Calculated properties

* Ba₂Cu in P6₃/mmc, No. 194: HSE06 computed band gap E_g 0.0 eV
* IrPd₁₄Ge₅Te₆ in Cm, No. 8: r2SCAN computed band gap E_g 0.0 eV
* Ba₂Mg₄Mn₂Rh₃Pd₄ in R3̄m, No. 166: r2SCAN+rVV10 computed band gap E_g 0.0 eV
* Ga₈Ti₇WO₂₈ in P1, No. 1: HSE06 computed band gap E_g 1.5 eV
* SrCa3Cd2O6 in C2/m: HSE06 computed band gap E_g 3.8 eV
* La₁₆In₁₄HfRuO₄₈ in P1̄, No. 2: r2SCANh computed band gap E_g 2.1 eV
* Mn₂Si in C2/m, No. 12: HSE06 computed band gap E_g 0.0 eV
* BiAlS₃ in Pm, No. 6: HSE06 computed band gap E_g 2.7 eV
* RbAlTiO4 in P63: an optimally tuned hybrid with spin-orbit coupling computed band gap E_g 7.6 eV
* Sr₂NiF₆ in P3̄, No. 147: r2SCAN+U+rVV10 computed band gap E_g 5.4 eV
* InAl(PO4)2 in C2/m: PBE0 computed band gap E_g 5.9 eV
* RbAcS₂ in R3̄m, No. 166: HSE06 computed band gap E_g 3.8 eV
* ordered NaGa₀.₅Al₀.₅O₂ in P2/m, No. 10: G0W0 with spin-orbit coupling computed band gap E_g 6.9 eV
* orthorhombic In₂Mo₃O₁₂: HSE06 computed band gap E_g 5.5 eV
* Sn₁₃Ge₄ in Fd3̄m, No. 227: HSE06 computed band gap E_g 0.9 eV
* Al2GeTe2 in P3m1: r2SCAN+rVV10 computed band gap E_g 1.0 eV
* CsRbLiGaAs₂ in Cmce, No. 64: HSE06+D3 computed band gap E_g 1.5 eV
* Sr₃CdB₈S₁₆ in P222, No. 16: r2SCAN computed band gap E_g 1.9 eV
* EuHg₄P₁₂Te in P6̄, No. 174: HSE06 computed band gap E_g 0.0 eV
* ZnSnN₂ in P3m1, No. 156: HSE06 computed band gap E_g 1.8 eV
* Ba2PaAs3 in C2/m: HSE06 computed band gap E_g 1.2 eV
* Sr₃BiCuTi₃O₁₂ in Cc, No. 9: HSE06 computed band gap E_g 2.1 eV
* In₄Ga₂O₉ in Cmcm, No. 63: HSE06 computed band gap E_g 2.9 eV
* KTlGa₂S₄ in C2/c, No. 15: HSE06 computed band gap E_g 3.2 eV